ωB97X-D3(BJ) predicts that gaseous InCl2(NSi2H6)⁻ (doublet, anion of: dichloro(disilylamido)indium) has a In-Cl distance (center to ligand) of 2.432 Å, a In-N distance of 2.123 Å, a Cl-In-Cl angle of 110 degrees and a Cl-In-N angle of 103 degrees.
PBE0-D3(BJ) gives gaseous InCl3(py) (py: pyridine) a In-Cl distance (centre to ligand) of 2.335 Å, a In-N distance (centre to ligand) of 2.254 Å, an intrinsic atomic orbital charge on the central In of 0.97 e and a Bader charge on the central In of 1.68 e.
ωB97X-D3(BJ) predicts that gas-phase ligand exchange between In(CH3)3 and AlCl3 to form In(CH3)2Cl and Al(CH3)Cl2 has a In-Cl distance (new bond in the first product) of 2.36 Å, a In-Cl Mayer bond order (new bond in the first product) of 0.92, a Hirshfeld charge on the In in the first product of 0.62 e, a Al-C distance (new bond in the second product) of 1.93 Å, a Al-C Mayer bond order (new bond in the second product) of 1.13 and a Hirshfeld charge on the Al in the second product of 0.56 e.
ωB97X-D3(BJ) predicts that the reactant complex of the gas-phase silylation InCl3 + SiH2Cl2 → In(SiHCl2)Cl2 + HCl (singlet) has a In-Cl distance (bond that the reaction breaks) of 2.32 Å, a In-Cl Mayer bond order (bond that the reaction breaks) of 0.94, a H-Si distance (bond that the reaction breaks) of 1.47 Å, a H-Si Mayer bond order (bond that the reaction breaks) of 0.94, a In-Si distance (bond that the reaction forms) of 3.60 Å and a In-Si Mayer bond order (bond that the reaction forms) of 0.00.
ωB97X-D3(BJ) gives gaseous InCl2(NH3) (name: amminedichloroindium) a In-Cl distance (center to ligand) of 2.376 Å, a In-N distance of 2.352 Å, a Cl-In-Cl angle of 114 degrees and a Cl-In-N angle of 90 degrees.
ωB97X-D3(BJ) predicts that gas-phase ligand exchange between InCl3 and AlH(CH3)2 to form InHCl2 and Al(CH3)2Cl has a In-Cl distance (reacting bond in the first reactant) of 2.28 Å, a In-Cl Mayer bond order (reacting bond in the first reactant) of 1.06, a Hirshfeld charge on the In in the first reactant of 0.67 e, a Al-H distance (reacting bond in the second reactant) of 1.59 Å, a Al-H Mayer bond order (reacting bond in the second reactant) of 0.94 and a Hirshfeld charge on the Al in the second reactant of 0.55 e.
PBE0-D3(BJ) gives gaseous InCl2(NHtBu) a In-Cl distance (centre to ligand) of 2.314 Å, a In-N distance (centre to ligand) of 2.002 Å, an intrinsic atomic orbital charge on the central In of 1.02 e and a Bader charge on the central In of 1.60 e.
ωB97X-D3(BJ) gives gaseous InCl2(OEt)⁻ (doublet, anion of: dichloro(ethoxo)indium) a In-Cl distance (center to ligand) of 2.444 Å, a In-O distance of 2.051 Å, a Cl-In-Cl angle of 106 degrees, a smallest Cl-In-O angle of 105 degrees and a largest Cl-In-O angle of 108 degrees.
PBE0-D3(BJ) gives gaseous InCl3(NH3) a In-Cl distance (centre to ligand) of 2.329 Å, a In-N distance (centre to ligand) of 2.284 Å, an intrinsic atomic orbital charge on the central In of 0.98 e and a Bader charge on the central In of 1.67 e.
ωB97X-D3(BJ) gives gaseous InCl2(NEtMe)⁺ (doublet, cation of: dichloro(ethylmethylamido)indium) (remark: the ion is at best metastable) a In-Cl distance (center to ligand) of 2.249 Å, a In-N distance of 2.175 Å, a Cl-In-Cl angle of 141 degrees, a smallest Cl-In-N angle of 109 degrees and a largest Cl-In-N angle of 110 degrees.
PBE0-D3(BJ) gives gaseous InCl2(dmae) (dmae: 2-dimethylaminoethoxo) a In-Cl distance (centre to ligand) of 2.331 Å, a In-O distance (centre to ligand) of 2.012 Å, a In-N distance (centre to ligand) of 2.297 Å, an intrinsic atomic orbital charge on the central In of 1.07 e and a Bader charge on the central In of 1.72 e.
ωB97X-D3(BJ) gives gaseous InCl2(AsH3)⁺ (singlet, cation of: (arsine)dichloroindium) a In-Cl distance (center to ligand) of 2.246 Å, a In-As distance of 2.644 Å, a smallest As-In-Cl angle of 109 degrees, a largest As-In-Cl angle of 110 degrees and a Cl-In-Cl angle of 140 degrees.